Crystal & Space group & Functional & Computed band gap [eV] \\
\hline
Cs2Tl4SbF9 & P1 & HSE & 4.2 \\